formula, symmetry, system, functional, remark, result
amorphous Ga-Zn oxide (Ga:Zn = 2:1), -, "O atom (neighbours Ga at 1.90 Å (which has 4 O), Ga at 1.91 Å (5 O), Ga at 1.94 Å (3 O); 3.02 Å from the defect) at an O vacancy holding one H (charge 0; as H on metal; the missing O was bonded to 2 Ga and 2 Zn; nearest metals Zn at 1.9 Å, Ga at 2.0 Å, Zn at 2.4 Å, Ga at 2.4 Å and Zn at 3.4 Å)", r²SCAN, not checked against measurements; a learned potential made the glass; it may ionize in a larger cell; this form is never the stable one in HSE06, ¹⁷O isotropic hyperfine coupling constant -103 MHz; oxygen-17 principal hyperfine parameter A of smallest magnitude -95.0 MHz; ¹⁷O HFC tensor principal value of intermediate magnitude -95.0 MHz; ¹⁷O hyperfine coupling Azz (largest-magnitude principal value) -119 MHz
zinc-blende GeSi, -, "carbon at an interstitial site, ordered model, q = +1, S = 1/2, without phonon-carrier scattering", PBEsol (partly with r2SCAN force constants) + T-matrix and Boltzmann transport, "the same calculation in r2SCAN missed its lab check on dopants that give free carriers; leaves out scattering by the defect's spin or reorientation; from a small supercell, whose images affect the defect strongly; the real, disordered material conducts heat much less well", phonon thermal conductivity at 300 K and a defect density of 1 × 10¹⁷ cm⁻³ 108 W m-1 K-1; lattice thermal conductivity at 300 K for a defect concentration of 1 × 10¹⁸ cm⁻³ 100 W m-1 K-1; lattice thermal conductivity at 300 K for a defect concentration of 1 × 10¹⁹ cm⁻³ 75.6 W m-1 K-1; phononic thermal conductivity at 300 K with 1 × 10²⁰ defects per cubic centimeter 38.1 W m-1 K-1; lattice thermal conductivity (LTC) with 1 × 10^21 defects/cm^3 at T = 300 K 14.0 W m-1 K-1
tin-oxo resist model compound Sn(CH3)2(OH)-OSn(OH)2CH3 undergoing Sn–O cleavage by HCl in aqueous medium, -, "3 more waters included explicitly, 1 mol dm⁻³ etchant with its components already associated, metal first takes up the new ligand", LC-ωPBE-D3(BJ)/SMD//B3LYP-D4, "this method missed its lab check; includes the metal's uptake of water; the metal may hold too few waters; forms with a further bridge, which can be much lower, were left out", "ΔG of the reactant complex vs. separated reactants (25 °C) -47.8 kJ/mol; G_rel of the intermediate after coordination of a new non-water ligand to the metal and before bond cleavage (25 °C, reference: separated reactants) -49.5 kJ/mol; ΔG(separated reactants → product complex) at 25 °C -42.0 kJ/mol"
ZrSiO4, I41/amd, Pt on Si's site, HSE, -, zero-phonon line (ZPL) for electron capture at q = 0 3.36 eV; Franck–Condon relaxation energy on electron trapping by the 0 charge state 1.63 eV; average phonon energy for electron capture in charge state 0 68 meV; lower bound on the electron–phonon coupling strength (Huang–Rhys S) for electron capture at defect charge 0 24.0; classical electron capture barrier for charge state 0 0.46 eV; emission peak energy for radiative electron capture in charge state 0 1.73 eV
cubic Y2O3, Ia-3, "F on O's site next to Si on Y's site, charge +2, on the Y site with 6 O at 2.25 to 2.33 Å", r²SCAN, such values missed their lab check, "initial-state O 1s core-level binding energy shift relative to the pristine crystal, averaged over 2 atoms at 3.6 Å from the defect center (higher value of 2 inequivalent site types at that distance) 0.54 eV; O 1s EB(defective) − EB(pristine) in the initial-state picture for an atom 4.0 Å from the defect centre 0.48 eV; O 1s EB(defective) − EB(pristine) in the initial-state picture for an atom 4.2 Å from the defect centre 0.48 eV; O 1s EB(defective) − EB(pristine) in the initial-state picture for an atom 4.3 Å from the defect centre 0.55 eV"
Cu at the Σ9 (114)[1-10] symmetric tilt boundary in body-centred cubic W, -, segregant areal density 1.17 nm^-2, r²SCAN, this method missed its lab check, "min. E_seg, E(most stable segregation site) − E(most stable site in bulk W) -1.26 eV"
hydroxylated monoclinic ZrO2(-111) surface (4.5 bridging OH/nm²), -, "surface O atom (bonded to 3 Zr, and to Si of the adsorbate; 0.8 Å below the adsorbate-free surface's top heavy atom) beside intact adsorbed SiHCl3, 0.75 nm⁻² coverage", r2SCAN ΔSCF on r2SCAN+rVV10 geometries, "its lab check passed, but had no case like this; at best metastable, as a reacted form is lower; a bond of the surface opens", "O 1s BE (vs. E_vac of the adsorbate-free surface, one-point calibration to experiment) 535.27 eV; O 1s CLS relative to the substrate component 0.61 eV; initial-state contribution to the O 1s core-level shift relative to the substrate peak 0.30 eV; screening component of the substrate-referenced oxygen 1s binding-energy shift 0.31 eV"
4H-SiC, P63mc, "Ti on Si's site next to interstitial F, 4H polytype, charge 0, spin 1/2, on the quasi-cubic site of Si, about Cs symmetry, nucleus: Ti with 1 F at 1.87 Å, 4 C at 1.99 to 2.20 Å and 3 Si at 2.53 to 2.58 Å, part of the defect and with the most spin", DD-PBE0 on HSE06 geometries, "transition-metal guests' couplings missed their lab check; this charge is never the stable one; the orbital term is left out, and may be large", "axial component of the ⁴⁷Ti hyperfine tensor, (A∥ − a_iso)/2 10.1 MHz"
amorphous In-Ga-Zn oxide (In:Ga:Zn = 3:2:1), -, "O atom (bonded to 3 In and 1 Zn at 2.12 to 2.24 Å), defect-free, quenched sample 4", LAK on r2SCAN geometries, such values missed their lab check; a learned potential made the glass, oxygen-17 quadrupolar coupling C_Q 3.13 MHz
GaN in the P63mc structure containing 6.1×10²⁰ zirconium impurities per cubic centimeter on 1.39% of the gallium lattice positions, -, "host at its undoped r2SCAN lattice constants, with an ordered array of neutral impurities", r²SCAN, the same calculation in HSE06 missed its lab check, [m_opt(SOC) − m_opt(no SOC)]/m_opt(no SOC) for the rigid-band pristine host with the same number of electrons 0.0 %
zinc-blende InP, -, "indium-on-phosphorus antisite defect, q = -2", r²SCAN, -, "In Bader charge (one atom, 0.0 Å from the defect center) -0.15 e; mean Bader charge per atom for 4 In atoms lying 2.6 Å from the defect center 0.54 e; mean Bader charge per atom for 3 P atoms lying 4.2 Å from the defect center -0.83 e; mean Bader charge per atom for 8 P atoms lying 4.3 Å from the defect center -0.83 e"
a-InZnO (In:Zn = 1:2), -, "O atom (bonded to 3 In and 1 Zn; 3.27 Å from the defect) at interstitial H (charge -1; as a hydroxyl; nearest metals Zn at 2.3 Å, Zn at 2.5 Å, In at 2.6 Å, In at 2.6 Å and In at 2.8 Å)", LAK on r2SCAN geometries, "such values missed their lab check; a learned potential made the glass; it may ionize in a larger cell; metals trap two of the electrons, and in HSE06 such forms are almost never as stable as charge +1; includes a lasting rearrangement of the glass", oxygen-17 quadrupolar coupling C_Q -0.72 MHz
subsurface interstitial N under the Si-terminated hexagonal MoSi2(10-11) surface, -, "the most weakly bound atom of an adsorbed layer of 5.6 N atoms/nm² (4 per cell), with the others left on the surface, most stable site 2.15 to 4.3 Å deep", BEEF-vdW on rescaled rev-vdW-DF2 geometries, "the same calculation in rev-vdW-DF2 missed its lab check on pure metals; the layer reconstructs the surface, and other reconstructions may be lower; reference state: metastable, as a structure with another adatom moved lies lower", energy relative to the N adatom 2.41 eV
gas-phase proton-transfer reaction W(NH2)2F4 + NH3 → W(NH2)3F3 + HF, -, -, ωB97X-D3(BJ), -, reaction entropy change ΔS at 298 K and a pressure of 1 bar -18.1 J/(mol K); ΔZPE of reaction -1.0 kJ/mol
gas-phase SiH2Cl2 activation by Rh(CH2CHCH2)(CO) through oxidative addition to yield Rh(CH2CHCH2)(SiH2Cl)Cl(CO), -, -, transition-state theory with Eckart tunneling on PBE0-D3(BJ)//ωB97X-D3(BJ), "the same calculation in ωB97M-V missed its lab check on rates; part of the path wasn't followed, so the barrier may be higher; a lower saddle may exist; overstated, as the saddle lies below the reactants; may be far slower at low pressure", base-10 logarithm of the limiting high-pressure rate constant k∞ in cm³ molecule⁻¹ s⁻¹ at 100 °C -9.6; base-10 logarithm of the limiting high-pressure rate constant k∞ in cm³ molecule⁻¹ s⁻¹ at 200 °C -9.6; base-10 logarithm of the limiting high-pressure rate constant k∞ in cm³ molecule⁻¹ s⁻¹ at 300 °C -10.0; base-10 logarithm of the limiting high-pressure rate constant k∞ in cm³ molecule⁻¹ s⁻¹ at 400 °C -10.7
"aqueous conversion of [Ce(C2H7O7P2)(H2O)7]³⁺ (tricapped trigonal prismatic, singlet, ligand bound by 2 phosphoryl O, protonated at alcohol O and phosphoryl O ×3) to [Ce(C2H7O7P2)(H2O)8]³⁺ (capped square antiprismatic, singlet, ligand bound by 1 phosphoryl O, protonated at alcohol O and phosphoryl O ×3)", -, "balanced by liquid water; ligand, in any protonation state: 1-hydroxyethane-1,1-diphosphonate", LC-ωPBE-D3(BJ)/SMD//B3LYP-D4 with no outer waters, not checked against measurements, "standard Gibbs energy change (ΔG°, 25 °C) 27.5 kJ/mol"
diamond-cubic Ge, Fd-3m, "Al on Ge's site next to interstitial O, at the measured lattice, charge -1, Cs symmetry, atom: the defect's Al, with 1 O and 3 Ge as neighbours", r²SCAN, -, "highest local vibrational mode (LVM) frequency with only this atom allowed to move 536 1/cm; ν̃_E (intermediate-stiffness axis, all other atoms fixed) 347 1/cm; Einstein wavenumber along the softest principal axis (all other atoms fixed) 346 1/cm"
a-InGaO (In:Ga = 1:1), -, "Ga atom (bonded to 4 O; to 5 O without the defect; 2.22 Å from the defect) at an O vacancy (charge 0; the missing O was bonded to 1 In and 2 Ga; nearest metals Ga at 1.4 Å, In at 1.9 Å, Ga at 2.2 Å, In at 3.6 Å and Ga at 3.7 Å)", LAK on r2SCAN geometries, such values missed their lab check; a learned potential made the glass, NQCC C_Q for Ga-71 -10.0 MHz
hydroxylated α-quartz SiO2(0001) (9.7 geminal OH/nm²), -, "In atom (bonded to 3 Cl, and to O of the surface) of intact adsorbed InCl3, 0.70 nm⁻² coverage", r2SCAN ΔSCF on r2SCAN+rVV10 geometries, "its lab check passed, but had no case like this; its calibration, in a metal, may not carry over", "In 3d5/2 BE (vs. E_vac of the adsorbate-free surface, one-point calibration to experiment) 451.68 eV"
Zr_1 on Ru(10-10), -, -, transition-state theory on RPBE with PBEsol's prefactor, the same calculation in r2SCAN+rVV10 missed its lab check on barriers; the program warned about an electronic state; the slab's magnetism may be an artefact, "k_hop,2 per path, second-easiest direction (T = 25 °C) 5.8e-07 s⁻¹; k_hop,2 per path, second-easiest direction (T = 100 °C) 0.0026 s⁻¹; k_hop,2 per path, second-easiest direction (T = 250 °C) 37 s⁻¹; k_hop,2 per path, second-easiest direction (T = 400 °C) 7400 s⁻¹"
WC, P-6m2, "dissolved Pd, rich limits set by the pure elements or spontaneous vacancies, ignoring other compounds", r²SCAN, not checked against measurements, "Q_int (equilibrium, W-rich, from the most stable site) 9.68 eV; Q_int (equilibrium, C-rich, from the most stable site) 10.14 eV"
GaAlSb2, P-4m2, "Pb on Al's site, an ordered alloy", r2SCAN+rVV10, -, no. of unpaired electrons for defect charge +1 0.0; no. of unpaired electrons for defect charge 0 1; Pb local moment for q = 0 (PAW sphere) 0.07 μB
a-InGaO (In:Ga = 1:5), -, "O atom (bonded to 3 Ga; 3.66 Å from the defect) at interstitial H (charge -1; as H on metal; nearest metals Ga at 1.6 Å, In at 2.1 Å, Ga at 3.0 Å, Ga at 3.0 Å and Ga at 3.3 Å)", r²SCAN, "not checked against measurements; a learned potential made the glass; usually not the lowest form at this charge; without the cell's charged background, about 0.2 eV higher per unit of positive charge; with the core hole its sign may differ", initial-state oxygen 1s core-electron binding energy minus its mean value in the film without defects -0.22 eV; initial-state chemical shift of the O 1s XPS binding energy from the same atom's defect-free value -0.08 eV
decomposition of surface-bound Ir(CH2CHCH2)(CO)3 to surface-bound Ir(CH2CCH2)(CO)3 and H on Ir(211) with 2.2 coadsorbed CH2CHCH2 per nm², -, simulation cell of 1.82 nm² in the surface plane, harmonic transition-state theory on r2SCAN+rVV10//rev-vdW-DF2, "the same calculation in rev-vdW-DF2 missed its lab check on clean surfaces' barriers; it may split as it lands; may be too fast, as any rise to the separated fragments isn't counted", lg(k_fwd/s⁻¹) at 200 °C 11.2; lg(k_fwd/s⁻¹) at 300 °C 11.4; lg(k_fwd/s⁻¹) at 400 °C 11.5